DFT results

We ran r2SCAN on Nb2Cr2C3 (Cmcm) and found that its atomic volume is 10.8 Å^3/atom. We ran r2SCAN on the (10-17) Fe7Pt6 surface (R-3m, No. 166) and found that its surface energy γ is 2.12 J/m². We ran r2SCAN on AgScO2 (P63/mmc) and found that its atomic volume is 13.8 Å^3/atom. When Mg2AlSbN4 (Pmn21, No. 31) is calculated with HSE06, the calculated bandgap energy is 3.09 eV. When the (011) surface of CaNbO4 (P-1) is calculated with r2SCAN (remark: may be polar), the surface energy γ is 0.88 J/m². We ran r2SCAN on TmTaC2 (R-3m, No. 166) and found that its B0 is 232 GPa. When Hf2Zn (I4/mmm, No. 139) is calculated with r2SCAN, the ρ(300 K) is 30.9 micro-ohm cm. We ran r2SCAN on Sn4P3 (R-3m, No. 166) and found that its r2SCAN electron-phonon resistivity at room temperature in the lowest-resistivity direction is 18.01 micro-ohm cm, its resistivity ratio of the least conductive to the most conductive direction at the r2SCAN level is 2.01, its ρph(77 K) from Ziman's formula with r2SCAN is 3.24 micro-ohm cm, its phonon-limited (1/ρ)(dρ/dT) at room temperature from r2SCAN is 0.367 % per K, its τ_Drude (300 K, r2SCAN) is 10.0 fs and its r2SCAN plasma frequency is 4.77 eV.